Computed values

Crystal	Symmetry	Case	Method	Remark	Substitutional energy [eV]
chalcopyrite ZnSiN2	-	lithium replacing zinc (LiZn), 1 out of 8	r2SCAN+D3(BJ)-ATM	doubtful: it includes the strain energy of another functional's geometry	1.06
La2Pd4AgSi3	P-4m2, #115	copper replacing palladium (CuPd) (site 2 of 3), 1 out of 16	DFT-PBEsol	-	0.99
TiS2	I41/amd	Te substituting for Ti, 1 in 8	vdW-DF3-opt1	doubtful: it includes the strain energy of another functional's geometry	4.47
Zr5Ge4	P6_3/mcm, #193	molybdenum replacing zirconium (MoZr) (8-fold site), 1 out of 20	optB88-vdW	doubtful: it includes the strain energy of another functional's geometry	1.06
Rh4NiSi2	R-3m, #166	aluminum replacing silicon (AlSi), 1 out of 8	MACE-MPA-0 (machine-learned potential)	-	0.47
Na5InS4	P2_1/m, #11	aluminum replacing indium (AlIn), 1 out of 4	DFT-PBEsol	-	-1.34
VMo2TaS8	Pmm2, #25	niobium replacing molybdenum (Nb_{Mo}) (site 2 of 2), 1 out of 4	DFT-HSE06	doubtful: it includes the strain energy of another functional's geometry	-0.61
D019 Ti3Sn	P6_3/mmc, #194	sodium replacing tin (NaSn), 1 out of 6	r2SCAN+SOC	-	4.05
YB6	Pm-3m, #221	titanium replacing yttrium (TiY), 1 out of 8	DFT-r2SCAN	doubtful: it includes the strain energy of another functional's geometry	2.99
Mg4La2PtPd	Amm2, #38	yttrium replacing lanthanum (YLa) (next to 10 Mg and 3 Pd), 1 out of 6	DFT-HSE06	-	0.11
K2NaInP2	C2/c	Se substituting for P, 1 in 8	rev-vdW-DF2	doubtful: it includes the strain energy of another functional's geometry	-0.63
NaRhSe2	R-3m, #166	cobalt replacing rhodium (CoRh), 1 out of 7	DFT (LDA)	doubtful: it includes the strain energy of another functional's geometry	0.36
MnAl	P4/mmm, #123	hafnium replacing manganese (HfMn), 1 out of 16	MACE-MPA-0 (machine-learned potential)	-	0.82
Y2Cu2Te	P-6m2	Co substituting for Cu (site 2 of 2), 1 in 12	DFT-PBEsol	-	0.20
BaHfP2O8	C2/m	As substituting for P, 1 in 6	r2SCAN+D3(BJ)	-	4.18
V3Al	Pm-3n	In substituting for Al, 1 in 8	DFT-PBEsol	-	0.87
Mn5Si3-type Zr5Si3	P63/mcm	Cd substituting for Zr (15-fold site), 1 in 20	optB88-vdW	doubtful: it includes the strain energy of another functional's geometry	1.85
Pt5Se9Te	P1, #1	iron replacing platinum (FePt) (site 5 of 5), 1 out of 10	DFT-HSE06	doubtful: it includes the strain energy of another functional's geometry	1.12
In3Ga3As2Sb4	Pmm2, #25	cadmium replacing gallium (CdGa) (site 1 of 3), 1 out of 6	mBEEF	doubtful: it includes the strain energy of another functional's geometry	0.59
Ta3TeI7	P6_3mc, #186	bromine replacing iodine (BrI) (site 2 of 3), 1 out of 28	MS0	doubtful: it includes the strain energy of another functional's geometry	-0.59
Ir2ZnGa	Fm-3m, #225	indium replacing gallium (InGa), 1 out of 8	DFT-r2SCAN	-	1.05
Zr3GaN	Cmcm, #63	hydrogen replacing nitrogen (HN), 1 out of 6	DFT-HSE06	-	3.80
ZrCu2Ga	Fm-3m, #225	aluminum replacing gallium (AlGa), 1 out of 8	DFT-PBEsol	-	-0.20
AuAg2	I4/mmm	Cu substituting for Ag, 1 in 18	r2SCAN+SOC	-	0.33